- Si0.5Ge0.5(100), with OH on each dimer's Si and H on its Ge, on alternate sides of the row, W atom (in F5W; bonded to 5 F, and to O of the surface) of the adsorbed product of the step O-H* + WF6 → O-WF5* + HF, coverage 0.82 per nm²: r2SCAN+rVV10 (remark: one random arrangement of the alloy; the product may have lower forms) shortest bond length W-F 1.84 Å, longest bond length W-F 1.89 Å, bond length W-O (to the surface) 1.82 Å, height above the adsorbate-free surface's top heavy atom 1.2 Å